Calculated properties

Within rVV10, CO2 (Pbcn, no. 60) (pressurized to 1 GPa) is found to have a m_e* of 0.72 m_0.
Within LDA, Al3GaGe4Se4 (R-3m) is found to have a m_e* of 0.35 m_0.
In4GaBN6 (P3, no. 143) was studied in LAK, where its m_e* equals 0.11 m_0.
Al4P3As (R3m, no. 160) (in the Ga4P3As lattice) was studied in PBEsol, where its m_e* equals 0.31 m_0.
Within r2SCAN, PbSrBiSbO6 (F-43m) is found to have a m_e* of 0.35 m_0.
Within LDA, CS2 (P42/mnm) is found to have a m_e* of 0.83 m_0.
Within r2SCAN, double perovskite Sr2AlNbO6 (+1.2% uniaxial strain parallel to [111]) (remark: doubtful: the result may have an error that comes from the set-up or the analysis) is found to have a m_e* of 0.96 m_0.
P4S9 (P21/c) (+1% uniaxial strain along [100]) was studied in HSE06+D3(BJ) (remark: doubtful), where its m_e* equals 1.43 m_0.
Within r2SCAN, MgGaAlS3Se (Cc) is found to have a m_e* of 0.25 m_0.
triclinic Mg2V2O7 was studied in HSE06 (remark: doubtful), where its m_e* equals 4.08 m_0.
CdHg2ZnS4 (Ama2, no. 40) was studied in PBEsol (remark: doubtful: the gap is so narrow that the bands may be inverted), where its m_e* equals 0.04 m_0.
Within optB88-vdW, ZrPtS4 (P2/m) is found to have a m_e* of 0.44 m_0.
InSbSSe2 (P3m1, no. 156) (+1% uniaxial strain parallel to [11-20]) was studied in LDA, where its m_e* equals 0.18 m_0.
Cd2TeSO8 (P-4m2, no. 115) (pressurized to 0.5 GPa) was studied in SOGGA (remark: doubtful: the cell may not be fully relaxed), where its m_e* equals 0.48 m_0.
Na2ScBiSe2S2 (P2/m, no. 10) (+1% biaxial strain parallel to (001)) was studied in LAK (remark: doubtful), where its m_e* equals 0.87 m_0.
Within r2SCAN, Pb7Se3Te4 (R3m, no. 160) (remark: doubtful) is found to have a m_e* of 0.20 m_0.